Q: What does PBE+D3(BJ) give for InAl3O6 (Cm) (-0.5% biaxial strain in the (001) plane)?
A: The average volume per atom is 11 A^3/atom.